First-principles data

formula	space group	case	method	result
KRhO₂	R-3m	Pt-for-Rh substitution, 1/7 substitution	vdW-DF2	substitutional energy 1.78 eV
CaZn₂Al₂	P4/nmm	(110) surface plane, d_slab = 4.1 Å	OFR2	density of states within about 0.2 eV of the Fermi energy 0.535 states/eV per atom